DFT results

Compound & System & Functional & Remark & Quadrupole coupling C_Q of ¹⁷O [MHz] & Field-gradient asymmetry η \\
\hline
amorphous InGaZnO4 of low density (4.75 g/cm³) & O atom (bonded to 2 In and 2 Zn at 1.99 to 2.18 Å), defect-free, quenched sample 7 & DFT-r2SCAN & such values missed their lab check; a learned potential made the glass & 2.64 & 0.71 \\